Calculated properties

Q: What does HSE06+D3 give for ScSeCl (space group Pmmn)?
A: The lattice constant a is 3.749 Å, the lattice constant b is 5.354 Å, the lattice constant c is 7.581 Å, the density is 3.478 g/cm³ and the mean distance to the nearest neighbour is 2.565 Å.

Q: What does MACE-MPA-0 (machine-learned potential) give for Be2SnGeAs4 (space group I-4) (remark: without LO-TO splitting)?
A: The highest zone-center phonon is 510 cm⁻¹.

Q: What does SevenNet-0 (machine-learned potential) give for triclinic ordered AgTlS<sub>1.5</sub>Te<sub>0.25</sub>Se<sub>0.25</sub> (space group #1) (+2.4% uniaxial strain along [001])?
A: The volume is 28 Å³ per atom.

Q: What does SevenNet-l3i5 (machine-learned potential) give for rhombohedral ordered MnCo<sub>2</sub>Sn<sub>0.75</sub>Si<sub>0.25</sub> (space group #166)?
A: The volume is 13 Å³ per atom.